* CrNi12Zn3 in P4/mmm: r²SCAN magnetization 0.17 T, Fermi-level spin polarization -72 %
* CaNi2O4 in Cmcm: r2SCAN+U magnetization 0.33 T, Fermi-level spin polarization 100 %
* K2NaUBr6 in P21/c: r2SCAN+U magnetization 0.10 T
* Cs3NaCd2F9 in P-3m1: r²SCAN magnetization 0.044 T, Fermi-level spin polarization -100 %
* Li4Ce3AgSe8 in R-3m: r²SCAN magnetization 0.036 T, Fermi-level spin polarization 89 %
* GaMoF6 in R-3: r2SCAN+U magnetization 0.34 T
* K2TlPuF6 in P2_1/c: r2SCAN+U magnetization 0.29 T
* La4ZnAl in C2/m: r²SCAN magnetization 0.14 T, Fermi-level spin polarization 30 %
* Sc6MnSn2 in P-62m: r²SCAN magnetization 0.015 T, Fermi-level spin polarization 67 %
* SrScPuO6 in P-31c: r²SCAN magnetization 0.085 T
* IrPt8 in I4/mmm: r²SCAN magnetization 0.11 T, Fermi-level spin polarization -2 %
* CoPd3Pt4 in I4/mmm: r²SCAN magnetization 0.48 T, Fermi-level spin polarization -36 %